Computed values

We ran HSE on GeSi7 (Pmn21, no. 31) and found that its calculated VBM–CBM gap is 0.84 eV.
We ran r2SCAN+rVV10, against HSE06's band edges on Be(Al) in AlMgCsTe3 (C2/c, no. 15) and found that its acceptor ionization energy ΔEA from the valence band edge is 0.94 eV and its energy separation between the deepest defect level and the nearest band edge is 0.94 eV.
When GaZn2SbN4 (Pmn21, no. 31) is calculated with r²SCAN, the net magnetic moment μ is 0.00 μ_B/atom.
When Zn2CdO3 (Cc, no. 9) is calculated with r²SCAN, the bulk modulus is 133 GPa.
We ran r²SCAN on V2MgO6 (P-31m, no. 162) and found that its volumetric mass density is 4.06 g cm⁻³, its E_compound − E_competing phases is 107 meV per atom and its cohesion energy is 5.69 eV atom⁻¹.
We ran HSE on IrSbP (P21/c, no. 14) and found that its calculated minimum vertical gap between the valence and conduction bands is 1.51 eV and its calculated Eg (with SOC) is 1.41 eV.
We ran r²SCAN on Ta3Si2 (I-42m) and found that its formation energy from the elements is -0.48 eV atom⁻¹.
We ran r²SCAN on Ir2Sr3O9 (R-3c, no. 167) and found that its bulk modulus is 91 GPa.
When NbPS (Immm) (compare: mixture) is calculated with LDA against the same mixture, the LDA energy relative to the mixture of competing phases is 32 meV per atom.
We ran r²SCAN on Tc2MoSi (Fm-3m, no. 225) and found that its V/N is 13.9 Å3/atom.
When the (110) surface of HfW7 (Im-3m) is calculated with r²SCAN, the surface energy per unit area is 3.23 J/m^2.
We ran HSE on La5CaSi12ON21 (Cm, no. 8) and found that its formation energy from the elements is -1.45 eV atom⁻¹.
We ran r²SCAN on a (112) slab of Hg3AgPd4 (P4/mmm, no. 123) and found that its work function is 4.56 eV.
When La3B3N (C2/m, no. 12) is calculated with r²SCAN, the formation energy from the elements is -0.60 eV atom⁻¹.
We ran HSE on ilmenite-type ZnTiO3 (R-3) and found that its formation energy from the elements is -2.53 eV atom⁻¹. Experimentally, ZnTiO3 (R-3) has a formation enthalpy of -309.1 kcal/mol (298 K).
We ran HSE on AlKAs4 (Pnma, no. 62) and found that its calculated minimum vertical gap between the valence and conduction bands is 0.80 eV, its calculated Eg (with SOC) is 0.78 eV and its volumetric mass density is 3.89 g cm⁻³.